First-principles data

the reaction MoO(HCl)(NH2)Cl3* → MoO(NH2)Cl3* + HCl* on Mo/N-terminated β-Mo2N(001)
functional: optB88-vdW//rev-vdW-DF2
remark: this method puts whole depositions too far uphill
reaction energy with each species adsorbed separately: -2.00 eV

decomposition of RhF₃* to RhF₂* + F* over Al/Rh-terminated RhAl(110) in the presence of preadsorbed atomic chlorine (3.0 atoms/nm²), 1.01 nm² cell
functional: rev-vdW-DF2
remark: this method puts whole depositions too far uphill
reaction energy with each species adsorbed separately: -0.33 eV

CHOH* → COH* + H* on θ-CuAl₂(101) (Al/Cu-terminated)
functional: optB88-vdW//rev-vdW-DF2
remark: not checked against measurements
reaction energy with each species adsorbed separately: 0.44 eV

cleavage of hydrogen from surface-bound Ni(CH₂CHCH₂)₂, with Ni(CH₂CHCH₂)(CH₂CHCH) and H both staying adsorbed, on Ni₂Al₃(101̄1) terminated by aluminum
functional: RPBE//rev-vdW-DF2
remark: this method puts whole depositions too far uphill
reaction energy with each species adsorbed separately: -0.67 eV

Si0.5Ge0.5(100)-(2×1), with one Cl on each dimer atom, etch step (*Si)2SiCl2 + Cl(g) → (*Si)SiCl3 + *Si• (Cl• breaking the Si-Si back bond; once the site has reacted with 1 Cl2), at a site where one Si atom starts bonded to Cl at 2.04, Cl at 2.06, Si at 2.33, Si at 2.34 Å, 1.22 nm² cell
functional: r2SCAN+rVV10
remark: not checked against measurements; includes the strain of a crowded layer; its electronic state is in doubt; one random arrangement of the alloy; without the halogen atom's spin-orbit coupling
minimum ΔE_rxn over the sites sampled (separated reactants → product): -2.51 eV

fluorinated m-HfO₂(1̄11) with 18.3 F/nm², ligand transfer F* + SiCl(CH3)3 → Cl* + SiF(CH3)3, which hands Cl to a top Hf atom (originally bonded to 5 F and 3 O), 1.31 nm² cell
functional: r2SCAN+rVV10
remark: not checked against measurements; a surface atom is also pulled from its site; the product has a lower form; the starting site has a lower form; the surface is metastable, as it has a lower form
ΔE (separated reactants → separated products): 0.77 eV
reaction energy of the product desorption step: 0.57 eV

O₃* → O₂* + O* on Ir(211) precovered with 1.8 CH₂CHCH₂/nm², 1.09 nm² cell
functional: RPBE//rev-vdW-DF2
remark: not checked against measurements; a stray imaginary mode, so a lower structure may lie near; an adsorbed state may be short-lived; it may split as it lands
reaction energy with each species adsorbed separately: -2.77 eV

bare anatase TiO2(101), reaction AlMe2* → AlMe* + Me* (further dissociation; following AlMe3 → AlMe2* + Me*; the grafted Al is bonded to two O of the surface), 1.16 nm² cell
functional: HSE06-D3(BJ)//r2SCAN+rVV10
remark: not checked against measurements
net energy change on reaction, ΔE: 0.47 eV
ΔEr (product at best site found): 0.11 eV

α-cristobalite SiO2(101) with 4.9 single silanols per nm², reaction O-AlMeCl* + NH3 → O-AlMe(NH2)* + HCl (co-reactant's ligand exchange; following O-H* + AlMe2Cl → O-AlMeCl* + CH4; the grafted Al is bonded to one O and one OH of the surface), 1.63 nm² cell
functional: HSE06-D3(BJ)//r2SCAN+rVV10
remark: not checked against measurements
energy of reaction ΔEr at the most favourable site studied (reactants and products both separated): 0.83 eV

surface reaction SiI₂OH_ads → SiI₂_ads + OH_ads on Mo₅Si₃(110), Si termination
functional: r2SCAN+rVV10//rev-vdW-DF2
remark: not checked against measurements
reaction energy with each species adsorbed separately: -0.11 eV

reaction Al(C2H5)(dmap)* → Al(dmap)* + C2H5* on Al/Cu-terminated η2-CuAl(001) (axes b < c < a), dmap: 1-dimethylamino-2-propoxide
functional: RPBE//rev-vdW-DF2
remark: this method puts whole depositions too far uphill
reaction energy with each species adsorbed separately: -0.21 eV

reaction CH3OH* → CH3* + OH* on Rh(111) precovered with 1.3 hfac per nm², 1.57 nm² cell, hfac: hexafluoroacetylacetonate
functional: RPBE//rev-vdW-DF2
remark: not checked against measurements
reaction energy with each species adsorbed separately: 0.34 eV

reaction Al(EtCp)Cl* → Al(EtCp)* + Cl* on Al/Ru-terminated RuAl(110)
functional: optB88-vdW//rev-vdW-DF2
remark: this method puts whole depositions too far uphill; an adsorbate's ring lies on the surface, and has nearly left its metal
reaction energy with each species adsorbed separately: 0.26 eV

conversion of adsorbed AlH(CH₃)₂Cl and adsorbed NiCl into adsorbed Al(CH₃)₂Cl and adsorbed NiHCl on Al-terminated NiAl(100)
functional: rev-vdW-DF2
remark: this method puts whole depositions too far uphill; a bond is so stretched that an adsorbate may be little more than its pieces
reaction energy with each species adsorbed separately: -0.27 eV

fluorine-passivated α-Al₂O₃(0001) with 15.3 fluorine atoms per nm², ligand transfer F* + Si(CH3)3(OCH3) → OCH3* + SiF(CH3)3, which hands OCH3 to a top Al atom (originally bonded to 3 O and 3 F), 1.37 nm² cell
functional: ωB97M-V//r2SCAN+rVV10
remark: not checked against measurements; a surface atom is also pulled from its site
reaction energy from the separated reactants to the adsorbed products, before desorption: 1.28 eV

HCOOH* → COOH* + H* on Ru(101̄5) precovered with 8.9 CO/nm², 1.35 nm² cell
functional: rev-vdW-DF2
remark: not checked against measurements; the layer rearranges into a higher form than its reference, and a lower one may exist; the search may have missed a lower arrangement of the layer
reaction energy with each species adsorbed separately: -0.07 eV

(101̄0) face of GaN with no preadsorbed species, etch step SOCl2(g) → Cl (on 1 Ga) + SOCl (on 1 Ga and 1 N) (SOCl2 breaking its S-Cl bond), 0.99 nm² cell
functional: HSE06-D3(BJ)//r2SCAN+rVV10
remark: not checked against measurements; a lower product lies off this path
E_rxn (product minus isolated reactants): -4.09 eV

H-Ge(111) surface with each top Ge atom singly terminated, etch step (*Ge)GeH3 → *GeH + GeH2(g) (GeH2 leaving), 1.25 nm² cell
functional: HSE06-D3(BJ)//r2SCAN+rVV10 with a CCSD(T) cluster correction
remark: r2SCAN+rVV10 missed its lab check on desorption
ΔEr (final state: separated products): 2.34 eV

SiClI₃(ads) → SiClI₂(ads) + I(ads) on CoSi₂(110) with mixed Co/Si termination
functional: r2SCAN+rVV10//rev-vdW-DF2
remark: not checked against measurements
reaction energy with each species adsorbed separately: -1.71 eV

fluorine-terminated rutile SnO₂(110) at 9.3 F nm⁻², ligand transfer F* + Si(CH3)4 → CH3* + SiF(CH3)3, which hands CH3 to a top Sn atom (originally bonded to 5 O and 1 F), 1.29 nm² cell
functional: r2SCAN+rVV10
remark: not checked against measurements; sensitive to the slab's thickness; the product has a lower form
ΔE (separated reactants → separated products): 0.69 eV
reaction energy of the product desorption step: 1.46 eV

amorphous phase of GeS₂, reaction Ge-S + H2 → Ge-H + H-S of one molecule with one Ge-S bond, at one 2.22 Å bond picked as typical, with the attacked Ge bonded to 4 S, and the leaving S to 2 Ge at an angle of 106° to the bond
functional: r2SCAN on r2SCAN+rVV10 geometries
remark: the same calculation in r2SCAN+rVV10 missed its lab check on reaction energies; a learned potential made the glass
energy change on reaction, starting from the free gas and the gas-free glass (negative when favoured): 0.49 eV

amorphous phase of CaMgSi₂O₆, reaction Ca-O + H2 → Ca-H + H-O of one molecule with one Ca-O bond, at one 2.47 Å bond picked as typical, with the attacked Ca bonded to 5 O, and the leaving O to 1 Si, 2 Mg and 1 Ca at angles of 92°, 97° and 117° to the bond
functional: PBE0-D3(BJ) on r2SCAN+rVV10 geometries
remark: the same calculation in r2SCAN+rVV10 missed its lab check on reaction energies; a learned potential made the glass; other bonds change too; the search is unsure in glasses with a metal; includes a lasting rearrangement of the glass
energy change on reaction, starting from the free gas and the gas-free glass (negative when favoured): 2.09 eV

amorphous phase of Si₄O₅N₂, reaction Si-O + HBr → Si-Br + H-O of one molecule with one Si-O bond, lowest found in a search over such bonds
functional: PBE0-D3(BJ) on r2SCAN+rVV10 geometries
remark: the same calculation in r2SCAN+rVV10 missed its lab check on reaction energies; a learned potential made the glass
energy change on reaction, starting from the free gas and the gas-free glass (negative when favoured): -0.49 eV

bare (110)-oriented rutile GeO₂ surface, etch step *GeBr + HBr(g) → *GeBr-Br + H (on 1 O) (HBr splitting its H-Br bond; once the site has reacted with 1 HBr), 1.07 nm² cell
functional: RPBE//r2SCAN+rVV10
remark: not checked against measurements; other bonds change too; sensitive to the slab's thickness
E_rxn (product minus isolated reactants): -0.50 eV